Computed values

formula & space group & theory & result \\
\hline
Hf-Rh-Al compound HfRhAl & No. 189 & r²SCAN & number of electrons in occupied 5d states per Hf atom 2.9; Hf 5d-band center vs. E$_F$ (occupied states) -2.64 eV; number of electrons in occupied 4d states per Rh atom 8.3; Rh 4d-band center vs. E$_F$ (occupied states) -3.15 eV; number of electrons in occupied 3p states per Al atom 2.2; Al 3p-band center vs. E$_F$ (occupied states) -3.12 eV \\
CsCaYI$_6$ (cesium calcium yttrium iodide) & No. 163 & r2SCAN+rVV10 & number of electrons in occupied 5p states per Cs atom 6.0; occupied Cs 5p band center relative to the valence band maximum -6.96 eV; number of electrons in occupied 4d states per Y atom 1.7; number of electrons in occupied 5p states per I atom 5.5; occupied I 5p band center relative to the valence band maximum -0.94 eV \\